Simulation summary

DFT-r2SCAN predicts that FeCo2B (space group Pnma) has a density of 8.05 g/cm³, an energy above competing phases of 74 meV/atom, a cohesive energy of 5.26 eV/atom and a states at Fermi level of 0.59 per eV per atom.
r²SCAN+rVV10 gives ArSe2 (space group C2/c) a density of 3.26 g/cm³, an energy above competing phases of 49 meV/atom and a cohesive energy of 1.79 eV/atom.
DFT-r2SCAN gives Co15Ni2Pd (space group P-31m) a density of 9.13 g/cm³, an energy above competing phases of 46 meV/atom, a cohesive energy of 4.65 eV/atom and a states at Fermi level of 0.68 per eV per atom.
DFT-r2SCAN predicts that TiV5GaAl (space group Cmmm) has a density of 5.72 g/cm³, an energy above competing phases of 74 meV/atom, a cohesive energy of 4.53 eV/atom and a states at Fermi level of 0.87 per eV per atom.
DFT-r2SCAN gives SrRu2S5 (space group P2_1) a density of 4.82 g/cm³, an energy above competing phases of 255 meV/atom and a cohesive energy of 4.53 eV/atom.
r²SCAN+rVV10 gives NbPSe (space group R-3m) a density of 5.56 g/cm³, a cohesive energy of 5.15 eV/atom and a states at Fermi level of 0.423 per eV per atom.
DFT-r2SCAN gives Sc2VN3 (space group P-3m1) a density of 4.85 g/cm³, a cohesive energy of 6.37 eV/atom and a states at Fermi level of 0.28 per eV per atom.
DFT-r2SCAN gives Mg3GeO5 (space group C2/m) a density of 4.05 g/cm³, an energy above competing phases of 44 meV/atom and a cohesive energy of 5.19 eV/atom.
r²SCAN+rVV10 predicts that Cr2NbN2 (space group P-3) has a density of 6.60 g/cm³, an energy above competing phases of 311 meV/atom, a cohesive energy of 5.40 eV/atom and a states at Fermi level of 0.27 per eV per atom.
DFT-r2SCAN predicts that BiGeSbO6 (space group P312) has a density of 7.23 g/cm³, an energy above competing phases of 4 meV/atom and a cohesive energy of 4.47 eV/atom.
DFT-r2SCAN predicts that BaTiAs2 (space group Cmce) has a density of 4.62 g/cm³, an energy above competing phases of 110 meV/atom, a cohesive energy of 4.21 eV/atom and a states at Fermi level of 0.06 per eV per atom.
r²SCAN+U predicts that Cu2Au2O5 (space group I4_1/a) has a density of 9.40 g/cm³.
r²SCAN+rVV10 gives ScMoSbO6 (space group P-1) a density of 4.65 g/cm³, an energy above competing phases of 34 meV/atom and a cohesive energy of 5.78 eV/atom.
r²SCAN+rVV10 predicts that ZrSbAs (space group C2/m) has a density of 7.28 g/cm³, an energy above competing phases of 68 meV/atom, a cohesive energy of 4.78 eV/atom and a states at Fermi level of 0.23 per eV per atom.
r²SCAN+rVV10 predicts that Ti4Te5 (space group P6_3/mmc) has a density of 6.50 g/cm³, an energy above competing phases of 89 meV/atom, a cohesive energy of 4.35 eV/atom and a states at Fermi level of 0.36 per eV per atom.
DFT-r2SCAN predicts that La3InO6 (space group P2_1/c) has a density of 6.66 g/cm³, an energy above competing phases of 73 meV/atom and a cohesive energy of 6.28 eV/atom.
DFT-r2SCAN gives Ba5Zr2P3 (space group Pc) a density of 3.91 g/cm³, an energy above competing phases of 65 meV/atom, a cohesive energy of 4.09 eV/atom and a states at Fermi level of 0.37 per eV per atom.
DFT-r2SCAN gives CdZn4O5 (space group P3m1) a density of 6.23 g/cm³, an energy above competing phases of 21 meV/atom, a cohesive energy of 3.66 eV/atom and a states at Fermi level of 0.04 per eV per atom.
DFT-r2SCAN gives BaLaSbO5 (space group P2_1) a density of 6.51 g/cm³, an energy above competing phases of 18 meV/atom and a cohesive energy of 5.59 eV/atom.
DFT-r2SCAN gives Mn4Pt2Si (space group Pmmm) a density of 10.02 g/cm³, an energy above competing phases of 123 meV/atom, a cohesive energy of 4.60 eV/atom and a states at Fermi level of 0.50 per eV per atom.
DFT-r2SCAN gives Ca2AuO3 (space group Pmmm) (non-spin-polarized) a density of 6.17 g/cm³ and a cohesive energy of 4.87 eV/atom.
DFT-r2SCAN gives ZrNb2MnFe4 (space group R3m) a density of 7.90 g/cm³, an energy above competing phases of 71 meV/atom, a cohesive energy of 5.10 eV/atom and a states at Fermi level of 0.79 per eV per atom.
DFT-r2SCAN gives Ca3RuCu2 (space group P-1) a density of 4.08 g/cm³, an energy above competing phases of 78 meV/atom, a cohesive energy of 3.39 eV/atom and a states at Fermi level of 0.47 per eV per atom.
DFT-r2SCAN predicts that MgMnN2 (space group Pnma) has a density of 4.14 g/cm³, an energy above competing phases of 211 meV/atom and a cohesive energy of 4.27 eV/atom.
r²SCAN+U predicts that CuMnInO3 (space group R3m) has a density of 5.73 g/cm³ and an energy above competing phases of 53 meV/atom.
DFT-r2SCAN predicts that Ca3WInAs5 (space group Pm) has a density of 5.21 g/cm³, an energy above competing phases of 141 meV/atom, a cohesive energy of 3.83 eV/atom and a states at Fermi level of 0.15 per eV per atom.
DFT-r2SCAN predicts that MnCoGe2 (space group P2_1/m) has a density of 7.00 g/cm³, an energy above competing phases of 58 meV/atom, a cohesive energy of 4.05 eV/atom and a states at Fermi level of 0.19 per eV per atom.
r²SCAN+rVV10 gives TiSn2As4 (space group P3m1) a density of 6.39 g/cm³, an energy above competing phases of 68 meV/atom, a cohesive energy of 3.74 eV/atom and a states at Fermi level of 0.37 per eV per atom.
DFT-r2SCAN predicts that Mn2Ga3 (space group P4/m) has a density of 7.35 g/cm³, an energy above competing phases of 28 meV/atom, a cohesive energy of 3.17 eV/atom and a states at Fermi level of 0.30 per eV per atom.
DFT-r2SCAN predicts that Sr3Cu2O4 (space group R-3m) has a density of 5.77 g/cm³, an energy above competing phases of 275 meV/atom and a cohesive energy of 4.66 eV/atom.
DFT-r2SCAN predicts that Cr3Ta7O19 (space group Pm) has a density of 8.28 g/cm³, an energy above competing phases of 114 meV/atom and a cohesive energy of 6.85 eV/atom.
DFT-r2SCAN predicts that Y3SiH4 (space group P4/mmm) has a density of 4.38 g/cm³, an energy above competing phases of 54 meV/atom, a cohesive energy of 4.07 eV/atom and a states at Fermi level of 0.32 per eV per atom.